Simulation summary

With HSE, we obtain for a zinc-on-lanthanum substitution in hexagonal La2O3 (space group P-3m1, trigonal) (charge q = +1, electron spin 1, symmetry ≈ Cs) (remark: a lower, rearranged state exists) a net unpaired spin on all lanthanum atoms combined of -0.02 electrons, a net unpaired spin on all oxygen atoms combined of 2.02 electrons and a net unpaired spin on all zinc atoms combined of -0.01 electrons.